At the rev-vdW-DF2 level, the (100) surface of SnPbGe2 [Pmn21] (8.8 Å film) (remark: doubtful: it includes the strain energy of another functional's geometry) shows a surface energy of 0.68 J/m².

According to r²SCAN, NaBeAs(11-20) [#194] (9.6 Å film) has a surface energy of 0.91 J/m².

At the GGA-PBE level, the (11-20) surface of La3YO6 [P3m1] (3.8 Å film) (remark: doubtful: it includes the strain energy of another functional's geometry) shows a surface energy of 0.87 J/m².

At the rSCAN level, W2MoSi6(001) [#21] (6.6 Å film) (remark: doubtful: it includes the strain energy of another functional's geometry) shows a surface energy of 2.18 J/m².

According to GGA-PBE, the (100) surface of In3Ga2PAs4 [Imm2] (6.3 Å film) has a surface energy of 0.53 J/m².

At the PET-OMAD-S+D3(BJ) (machine-learned potential) level, cubic GaAs(110) (16.1 Å film) shows a surface energy of 0.94 J/m². In experiments on it, the surface energy is 0.86 J/m² (zinc-blende, (110) face).

At the GGA-PBE level, α-cristobalite GeO2(001) (9.1 Å film) shows a surface energy of 1.41 J/m².

According to DFT-LDA, zinc-blende InBi(110) (7.1 Å film) has a surface energy of 0.43 J/m².

According to GGA-PBE, the (11-20) surface of Ga2Al3Sb5 [R3m] (6.6 Å film) has a surface energy of 0.52 J/m².

At the GGA-PBE level, the (010) surface of TiSi2 [Immm] (5.1 Å film) shows a surface energy of 1.83 J/m².

According to DFT-LDA, NbMo(010) [#65] (9.1 Å film) (remark: doubtful: it includes the strain energy of another functional's geometry) has a surface energy of 2.84 J/m².

At the revPBE level, the (10-10) surface of CoAl [R-3m] (4.6 Å film) (remark: doubtful: it includes the strain energy of another functional's geometry) shows a surface energy of 1.60 J/m².

According to r²SCAN, Ga3P2As(11-20) [#156] (3.9 Å film) (remark: doubtful: it includes the strain energy of another functional's geometry) has a surface energy of 0.65 J/m².

At the MACE-MPA-0 (machine-learned potential) level, ordered Ga0.2Al0.8As(100) [#44] (6.1 Å film) shows a surface energy of 0.64 J/m².

According to DFT-LDA, ZrPtSi2(100) [#31] (8.1 Å film) (remark: doubtful: it includes the strain energy of another functional's geometry) has a surface energy of 1.48 J/m².

At the PET-OMAD-S (machine-learned potential) level, fcc Au(110) (17.2 Å film) shows a surface energy of 1.22 J/m². Experimentally, Au (fcc, Fm-3m) has a mean surface energy of 1.4 J/m² (solid surface tension).

According to PET-OMAD-S (machine-learned potential), KAuS(100) [#63] (9.4 Å film) has a surface energy of 0.18 J/m².

At the GGA-PBE level, ordered InP0.5As0.5(100) [#31] (4.3 Å film) shows a surface energy of 0.41 J/m².

According to DFT-LDA, CdZrCSe(11-20) [#156] (8.0 Å film) (remark: doubtful: it includes the strain energy of another functional's geometry) has a surface energy of 0.02 J/m².

According to DFT-LDA, ordered TiSi0.5Ge0.5(100) [#12] (4.3 Å film) (remark: doubtful: it includes the strain energy of another functional's geometry) has a surface energy of 1.22 J/m².

According to GGA-PBE, MoGeSi(100) [#65] (4.6 Å film) has a surface energy of 1.76 J/m².

According to optB88-vdW, the (11-20) surface of GaBP2 [P3m1] (7.0 Å film) (remark: doubtful: it includes the strain energy of another functional's geometry) has a surface energy of 0.68 J/m².

According to r²SCAN, NbWSi4(100) [#65] (6.9 Å film) has a surface energy of 2.27 J/m².

At the r²SCAN level, C40 NbSi2(0001) (4.4 Å film) (remark: doubtful: it includes the strain energy of another functional's geometry) shows a surface energy of 2.23 J/m².

According to DFT-LDA, tetragonal HfO2(100) (7.0 Å film) has a surface energy of 1.44 J/m².

According to PET-OMat-S (machine-learned potential), Fe3Ni(110) [#225] (7.9 Å film) has a surface energy of 2.17 J/m².

At the PET-OMat-S (machine-learned potential) level, wurtzite CdS(11-20) (6.3 Å film) shows a surface energy of 0.34 J/m².

According to PW91, LiTaO3(010) [#63] (15.0 Å film) (remark: doubtful: it includes the strain energy of another functional's geometry) has a surface energy of 3.03 J/m².

At the GGA-PBEsol level, LuF3(0001) [#165] (10.3 Å film) shows a surface energy of 0.50 J/m².

According to PET-OMAD-S (machine-learned potential), hcp Ru(0001) [#194] (8.5 Å film) has a surface energy of 2.76 J/m².

At the GGA-PBE level, the (111) surface of Tl2WCl6 [Fm-3m] (11.6 Å film) shows a surface energy of 0.04 J/m².

At the rSCAN level, Sr3P4(010) [#43] (4.3 Å film) (remark: doubtful: it includes the strain energy of another functional's geometry) shows a surface energy of 0.60 J/m².